RhCu3Al6 in P3m1, Sn substituting for Al (site 1 of 6), 1 in 18 by LDA (remark: doubtful: it includes the strain energy of another functional's geometry) -> substitutional energy 0.85 eV
Mg3ZnGe2O8 in R-3m, #166, Sb-on-Ge substitution, 1 in 4 by PBEsol (remark: doubtful) -> substitutional energy 2.37 eV
Cu2ZnGeTe4 in I-4, Br substituting for Te, 1 in 16 by PBEsol -> substitutional energy -0.07 eV
Ba2MgUO6 in Fm-3m, F substituting for O, 1 in 18 by SevenNet-0+D3(BJ) (machine-learned potential) -> substitutional energy -0.90 eV
Ti6PtSn2 in P-62m, #189, Cd-on-Sn substitution, 1 in 6 by SCAN (remark: doubtful: it includes the strain energy of another functional's geometry) -> substitutional energy 1.52 eV
LiTl2SbCl6 in C2/m, #12, Ti-on-Sb substitution, 1 in 4 by HSE06 -> substitutional energy -4.17 eV
rhombohedral bismuth selenide in R-3m, #166, Ir-on-Bi substitution, 1 in 14 by rev-vdW-DF2 (remark: doubtful: it includes the strain energy of another functional's geometry) -> substitutional energy 1.30 eV
Sc2Mn2CSi2 in I4/mmm, Nb substituting for Sc, 1 in 10 by r²SCAN (remark: doubtful: the cells may be in different spin or electronic states, so their differences needn't come from the stated change) -> substitutional energy 0.27 eV
Mg3RhIn3 in P63/mmc, #194, Ga-on-In substitution, 1 in 12 by PET-MAD-S 1.6 (machine-learned potential) -> substitutional energy 0.16 eV
HfTiCu3 in P4/nmm, #129, Sc-on-Hf substitution, 1 in 8 by PET-OMAD-S (machine-learned potential) -> substitutional energy -0.36 eV
Pd2MnTe4 in I41/amd, #141, Sb-on-Te substitution, 1 in 16 by BEEF-vdW (remark: doubtful: it includes the strain energy of another functional's geometry) -> substitutional energy 0.22 eV
Ca4PdO6 in R-3c, #167, N-on-O substitution, 1 in 24 by PBEsol -> substitutional energy 4.60 eV
LaLuCu2O2Se2 in P4mm, As substituting for Se (site 2 of 2), 1 in 8 by SevenNet-0 (machine-learned potential) -> substitutional energy 0.93 eV
Ca2Ru3CoGe4 in P-4m2, #115, Fe-on-Ru substitution (site 1 of 3), 1 in 9 by PET-OMat-S (machine-learned potential) -> substitutional energy 0.48 eV
La7Bi3N2 in I4/mmm, #139, In-on-Bi substitution (9-fold site), 1 in 6 by PET-OMat-S (machine-learned potential) -> substitutional energy 0.90 eV
Ti3Pt in Pm-3n, Ir substituting for Ti, 1 in 24 by optB88-vdW (remark: doubtful: it includes the strain energy of another functional's geometry) -> substitutional energy -1.35 eV
Ca3SnF2 in Cmcm, #63, Ag-on-Ca substitution (4-fold site), 1 in 12 by SevenNet-0 (machine-learned potential) -> substitutional energy 2.00 eV
Mg3Cd3S5Te in Cm, #8, As-on-S substitution (site 3 of 5), 1 in 15 by PBEsol -> substitutional energy 2.33 eV
B20 PtAl in P213, Ag substituting for Pt, 1 in 16 by LDA (remark: doubtful: it includes the strain energy of another functional's geometry) -> substitutional energy 1.55 eV
Ba2Ti6O13 in C2/m, #12, Y-on-Ti substitution (site 3 of 3), 1 in 12 by r2SCAN+SOC (remark: doubtful: it includes the strain energy of another functional's geometry) -> substitutional energy -0.77 eV
TaNb2WCo8 in P3m1, Hf substituting for Nb (next to 12 Co, 1 Nb and 3 W), 1 in 6 by PBEsol -> substitutional energy -0.38 eV
ZrTi2Te6 in P-31m, #162, Mo-on-Ti substitution, 1 in 6 by r2SCAN+rVV10 -> substitutional energy 2.54 eV
RhAlCl6, Ni-on-Rh substitution in a sheet, 1 in 4 by r²SCAN -> substitutional energy 0.57 eV
α-gallium oxide, W-on-Ga substitution, 1 in 16 by HSE06 (remark: doubtful: it includes the strain energy of another functional's geometry) -> substitutional energy 2.89 eV